DFT results

[r2SCAN meta-GGA] rhombohedral MgSe₄TeZn₄ (R3m): calculated minimum direct band gap = 0.900 eV
[rev-vdW-DF2] HfSn2PtS8 (P3m1): calculated minimum direct band gap = 1.407 eV
[HSE06+D3] monoclinic sulfur (C2/c), under biaxial strain of +1.5% in the (100) plane, other dimensions fixed: calculated minimum direct band gap = 3.436 eV, harmonic average of the effective mass of holes over crystal directions = 2.235 m_e, strain-induced change in total energy = 0.189 meV atom⁻¹, average in-plane stress (tensile positive) = 0.150 GPa
[HISS] HfFeZn4 (F-43m) (remark: doubtful: the gap is so narrow that the bands may be crossed or inverted): calculated minimum direct band gap = 0.016 eV